Simulation summary

aluminium nitride (AlN), interstitial lithium (Li<sub>i</sub>) / r2SCAN (remark: this charge state isn't settled) / shortest Li–N bond length, q = 0 1.83 Å
silicon carbodiimide nitride (Si<sub>2</sub>CN<sub>4</sub>) (Aea2, orthorhombic), interstitial lithium (Li<sub>i</sub>) / DD-RSH-CAM (remark: this charge state isn't settled) / shortest Li–N bond length, q = -1 1.90 Å / shortest Li–N bond length, q = -2 2.08 Å / shortest Li–N bond length, q = -3 2.07 Å / shortest Li–N bond length, q = -5 2.04 Å
h-BN (P63/mmc), Li on B's site / DD-RSH-CAM / shortest Li–N bond length, q = 0 1.93 Å / displacement of Li from the lattice site in charge state 0 1.20 Å / shortest Li–N bond length, q = -1 1.79 Å / displacement of Li from the lattice site in charge state -1 1.06 Å / shortest Li–N bond length, q = -2 1.74 Å / displacement of Li from the lattice site in charge state -2 0.83 Å
beta-Si3N4 (P63/m), Li on Si's site / HSE06 / shortest Li–N bond length, q = +3 2.10 Å / displacement of Li from the lattice site in charge state +3 2.57 Å / shortest Li–N bond length, q = 0 1.84 Å / displacement of Li from the lattice site in charge state 0 0.05 Å / shortest Li–N bond length, q = -1 1.85 Å / displacement of Li from the lattice site in charge state -1 0.07 Å
InAl<sub>7</sub>N<sub>8</sub> (Cm, monoclinic), interstitial lithium (Li<sub>i</sub>), an ordered alloy / HSE06 / shortest Li–N bond length, q = +1 1.87 Å